First-principles data

1. orthorhombic CuPt3Ba2Ge4 in C222, Co on the Pt site (CoPt) (4-fold site), 1 in every 9 substituted: r²SCAN+rVV10 substitution energy E_sub 1.73 eV
2. orthorhombic Hg2MgSSe2 in Cmc21, Bi on the Hg site (BiHg), 1 in every 12 substituted: DFT-HSE06 (remark: doubtful: it includes the strain energy of another functional's geometry) substitution energy E_sub 1.48 eV
3. CuIn in C2/m, Hg substituting for In (next to 6 Cu and 6 In), 1 in 15: PET-OMAD-S (machine-learned potential) substitution energy E_sub -0.08 eV
4. 5H-CaAlSi in P-6m2, Zr substituting for Ca (site 3 of 3), 1 in 15: vdW-DF2 substitution energy E_sub 0.73 eV
5. A15 Nb3Sn in Pm-3n, W substituting for Sn, 1 in 8: DFT-r2SCAN substitution energy E_sub 0.35 eV
6. rhombohedral Ga7P3As3Sb in R3m, Sn on the Ga site (SnGa) (site 5 of 7), 1 in every 21 substituted: BEEF-vdW (remark: doubtful: it includes the strain energy of another functional's geometry) substitution energy E_sub 1.26 eV
7. monoclinic AuLi5O4 in C2/m, P on the O site (PO), 1 in every 16 substituted: DFT-r2SCAN substitution energy E_sub 5.30 eV
8. rhombohedral Y8Sb3Te4S in R-3m, Ge on the Sb site (GeSb), 1 in every 6 substituted: r²SCAN+rVV10 substitution energy E_sub 0.04 eV